First-principles data

ordered W0.75Mo0.25SeTe [Pmm2, orthorhombic] by r2SCAN -> electron effective mass 0.59 mₑ
TiTaC2 [R-3m, rhombohedral], -0.8% uniaxial strain parallel to [1-100] by PBEsol -> unit-cell edge length a 3.082 Å, unit-cell parameter c 30.29 Å, theoretical density 10.07 g/cm³, avg. NN distance r_NN 2.173 Å, d_min(Ta–first shell) 2.186 Å, maximum distance from Ta to its first-shell neighbors 2.214 Å
ZrPt3Se5Te3 [P3m1, trigonal], +2% (0001) biaxial strain by PBE+D3(BJ) -> strain perpendicular to the (0001) plane -2.159 %
TaNb2CN2 [C2/m, monoclinic] by MACE-MPA-0 (machine-learned potential) -> Voigt–Reuss–Hill shear modulus 78.06 GPa, E_Hill 217.2 GPa, ν (Hill average) 0.391, polycrystalline longitudinal elastic wave velocity v_l 6.561 km/s, polycrystalline transverse sound velocity 2.775 km/s, Debye temperature from elastic constants 418.7 K
GaAl2As3 [I-4m2, tetragonal] by PET-OMat-S (machine-learned potential) -> incompressibility 64 GPa
SrCdRuO4 [I4mm, tetragonal] by PBE -> electronic density of states near the Fermi level (within about 0.2 eV) 0.456 states/eV per atom, spin polarization near the Fermi level 11.41 %, largest local spin magnetic moment μ_spin 0.158 Bohr magnetons
ordered Sn0.375Si0.625 [Cm, monoclinic], -3.6% uniaxial strain parallel to [100] by LDA -> volume per atom 23.9 Å³ per atom
ZrSnS3Se [P3m1, trigonal], at 6 gigapascals by GW (G0W0 from PBE) -> theoretical smallest direct gap 1.791 eV